Calculated properties

Pb3GeSe4 in Pm-3m, cubic was studied in QSGW, where its computed electronic band gap equals 0.28 eV.